Calculated properties

When Ba2SeH2 [I4/mmm, no. 139] (+1.6% uniaxial strain along [100], other dimensions held) is calculated with DFT-PBEsol, the strain energy is 1.310 meV atom⁻¹ and the uniaxial stress (+ tensile, − compressive) is 1.248 GPa.

When Hf4SnS3Se7 [P3m1] (-1.6% uniaxial strain along [1-100]) is calculated with r2SCAN+D3(BJ), the strain energy is 2.563 meV atom⁻¹ and the uniaxial stress (+ tensile, − compressive) is -2.039 GPa.

We ran DFT-PBEsol on K2TaNbO6 [Cm] (+2% uniaxial strain along [001], other dimensions held) and found that its strain energy is 2.723 meV atom⁻¹ and its uniaxial stress (+ tensile, − compressive) is 3.147 GPa.

We ran PET-OMat-S (machine-learned potential) on stannite Cu2HgSnSe4 [I-42m, no. 121] (+2% biaxial strain in the (001) plane, other dimensions held) and found that its strain energy is 6.916 meV atom⁻¹ and its mean biaxial stress (tension positive) is 2.074 GPa.

When Bi2YInO6 [Pc, no. 7] (+2.4% biaxial strain in the (001) plane) is calculated with DFT-PBEsol, the strain energy is 9.397 meV atom⁻¹ and the mean biaxial stress (tension positive) is 4.421 GPa.

When VPO5 [P42/mbc] (+2% uniaxial strain along [001]) is calculated with PET-MAD-S 1.6 (machine-learned potential), the strain energy is 2.731 meV atom⁻¹ and the uniaxial stress (+ tensile, − compressive) is 3.402 GPa.

We ran PET-MAD-S 1.6 (machine-learned potential) on Cu2CoS3 [Pmmn] (+1% uniaxial strain along [001], other dimensions held) and found that its strain energy is 0.157 meV atom⁻¹ and its uniaxial stress (+ tensile, − compressive) is 0.263 GPa.

We ran MACE-MPA-0 (machine-learned potential) on LaIn2BiSe4 [P2/m, no. 10] (+2.4% biaxial strain in the (010) plane) and found that its strain energy is 6.557 meV atom⁻¹ and its mean biaxial stress (tension positive) is 1.355 GPa.

When NpPt [Cmcm, no. 63] (+3% biaxial strain in the (001) plane) is calculated with PET-OMat-S (machine-learned potential), the strain energy is 7.480 meV atom⁻¹ and the mean biaxial stress (tension positive) is 1.970 GPa.

We ran rev-vdW-DF2 on GeC [P6_3/mmc, no. 194] (-2.4% uniaxial strain along [0001]) and found that its strain energy is 1.337 meV atom⁻¹ and its uniaxial stress (+ tensile, − compressive) is -0.837 GPa.

We ran PET-OMAD-S (machine-learned potential) on Y2NiPdAs2 [Pmc21] (+1.6% uniaxial strain along [010], other dimensions held) and found that its strain energy is 3.119 meV atom⁻¹ and its uniaxial stress (+ tensile, − compressive) is 3.226 GPa.

When LuBiO4 [P2_1/c, no. 14] (+1% uniaxial strain along [001], other dimensions held) is calculated with DFT-r2SCAN, the strain energy is 0.873 meV atom⁻¹ and the uniaxial stress (+ tensile, − compressive) is 2.150 GPa.

We ran MACE-MPA-0 (machine-learned potential) on In2Al3AsP4 [R3m, no. 160] (+0.8% biaxial strain in the (0001) plane) and found that its strain energy is 1.517 meV atom⁻¹ and its mean biaxial stress (tension positive) is 1.286 GPa.

We ran DFT-PBEsol on Pb3Cd2S5 [I4/mmm, no. 139] (+1.5% biaxial strain in the (100) plane) and found that its strain energy is 3.663 meV atom⁻¹ and its mean biaxial stress (tension positive) is 1.638 GPa.

When TiCo [Pm-3m, no. 221] (-2.4% uniaxial strain along [111]) is calculated with DFT-PBEsol, the strain energy is 4.571 meV atom⁻¹ and the uniaxial stress (+ tensile, − compressive) is -4.626 GPa.

When V2TiSi2C5 [P3m1] (+1% biaxial strain in the (0001) plane) is calculated with mBEEF, the strain energy is 2.783 meV atom⁻¹ and the mean biaxial stress (tension positive) is 4.218 GPa.

We ran DFT-r2SCAN on Ir6LiAl5 [Cmmm, no. 65] (+1.5% uniaxial strain along [001]) (remark: doubtful) and found that its strain energy is 2.990 meV atom⁻¹.

When Ga4NP3 [P3m1] (+2% uniaxial strain along [1-100]) is calculated with MACE-MPA-0 (machine-learned potential), the strain energy is 2.082 meV atom⁻¹ and the uniaxial stress (+ tensile, − compressive) is 1.731 GPa.

We ran MACE-MPA-0 (machine-learned potential) on ST12 Ge (-0.5% biaxial strain in the (001) plane) and found that its strain energy is 0.495 meV atom⁻¹ and its mean biaxial stress (tension positive) is -0.725 GPa.

When LaMnSiN [P4/nmm, no. 129] (-3.6% uniaxial strain along [001], other dimensions held) is calculated with PET-OMat-S (machine-learned potential), the strain energy is 16.64 meV atom⁻¹ and the uniaxial stress (+ tensile, − compressive) is -9.665 GPa.

We ran DFT-PBEsol on Mo3Te4 [R-3] (-1.6% biaxial strain in the (11-20) plane) and found that its strain energy is 2.471 meV atom⁻¹ and its mean biaxial stress (tension positive) is -1.080 GPa.

We ran DFT-PBEsol on Ag3AsO4 [R3c, no. 161] (-0.5% uniaxial strain along [11-20]) and found that its strain energy is 0.048 meV atom⁻¹ and its uniaxial stress (+ tensile, − compressive) is -0.141 GPa.

When CdHfF6 [P4/mmm, no. 123] (-2.25% biaxial strain in the (001) plane) is calculated with SevenNet-0+D3(BJ) (machine-learned potential), the strain energy is 14.96 meV atom⁻¹ and the mean biaxial stress (tension positive) is -5.373 GPa.

We ran MS1 on B2 IrAl (+1% uniaxial strain along [110]) and found that its strain energy is 1.504 meV atom⁻¹ and its uniaxial stress (+ tensile, − compressive) is 3.518 GPa.

When beta-tridymite SiO2 [P63/mmc] (+0.75% shear strain between [11-20] and [0001]) is calculated with SevenNet-l3i5 (machine-learned potential), the strain energy is 0.138 meV atom⁻¹ and the shearing stress (τ) is 0.340 GPa.

We ran HSE06+D3(BJ) on gray As [R-3m, no. 166] (+4.5% uniaxial strain along [11-20]) and found that its strain energy is 15.57 meV atom⁻¹ and its uniaxial stress (+ tensile, − compressive) is 5.395 GPa.

When Hg3Zn3SSe5 [P3m1, no. 156] (+1.2% biaxial strain in the (0001) plane) is calculated with DFT-r2SCAN, the strain energy is 2.078 meV atom⁻¹ and the mean biaxial stress (tension positive) is 1.135 GPa.

We ran PET-OMat-S (machine-learned potential) on ordered TiSi0.5Ge0.5 [C2/m, no. 12] (-0.5% biaxial strain in the (100) plane) and found that its strain energy is 0.284 meV atom⁻¹ and its mean biaxial stress (tension positive) is -0.633 GPa.

We ran Stillinger-Weber (force field) on ordered Cd0.25Hg0.75S [R3m, no. 160] (+1.6% uniaxial strain along [1-100]) and found that its strain energy is 1.531 meV atom⁻¹ and its uniaxial stress (+ tensile, − compressive) is 1.232 GPa.

We ran SevenNet-l3i5 (machine-learned potential) on B1 YN (+1.12% shear strain between [001] and [110]) and found that its strain energy is 0.651 meV atom⁻¹ and its shearing stress (τ) is 1.253 GPa.

When HfNi6Ge6 [P6/mmm, no. 191] (-1.5% biaxial strain in the (0001) plane) is calculated with MACE-MPA-0 (machine-learned potential), the strain energy is 5.816 meV atom⁻¹ and the mean biaxial stress (tension positive) is -4.669 GPa.

We ran PET-OMat-S (machine-learned potential) on PbSiGe2 [Pmm2, no. 25] (+0.75% biaxial strain in the (001) plane) and found that its strain energy is 0.755 meV atom⁻¹ and its mean biaxial stress (tension positive) is 0.564 GPa.